Al replacing Hf in monoclinic hafnium dioxide (charge +1, spin 1, about C1 symmetry, nucleus: Hf with 7 O at 2.01 to 2.29 Å, 4.08 Å from the atom with the most spin) was studied in r2SCAN on HSE06 geometries (remark: a lower, rearranged state exists; the isotropic part lacks core polarization), where its ¹⁷⁷Hf Fermi contact hyperfine interaction equals -9.55 MHz and its ¹⁷⁷Hf anisotropic hyperfine parameter b (A∥ = a + 2b) equals 0.22 MHz.